Calculated properties

* wurtzite AlN [P6_3mc], iridium substitutional on aluminum (Ir_Al): r2SCAN d_NN(Ir–N) at q = -1 2.11 Å, iridium displacement from the lattice site in the -1 charge state 0.17 Å, d_NN(Ir–N) at q = -2 2.04 Å, iridium displacement from the lattice site in the -2 charge state 0.50 Å, d_NN(Ir–N) at q = -3 2.09 Å, iridium displacement from the lattice site in the -3 charge state 0.56 Å
* α-Si3N4 [P31c], iridium substitutional on silicon (Ir_Si), on the 6c site with 4 N neighbours at a mean 1.74 Å: DD-RSH-CAM d_NN(Ir–N) at q = +2 1.82 Å, iridium displacement from the lattice site in the +2 charge state 0.32 Å, d_NN(Ir–N) at q = +1 1.82 Å, iridium displacement from the lattice site in the +1 charge state 0.34 Å, d_NN(Ir–N) at q = 0 1.85 Å, iridium displacement from the lattice site in the 0 charge state 0.35 Å